Simulation summary

| crystal | symmetry | system | theory | (131) surface energy γ for the lowest-energy termination at the carbon-rich limit [J/m2] | work function Φ of the lowest-energy (131) surface termination at the C-rich limit [eV] |
|---|---|---|---|---|---|
| Sc2WC2 | C2/c | face: (1 3 1), rich: C | GGA-PBEsol | 1.79 | 3.62 |